First-principles data

At the DFT-PBEsol level, ScCu3In2O6 (C2/m) ((001)-plane biaxial strain: -1.2%) shows a mean atomic volume of 13.1 A^3/atom.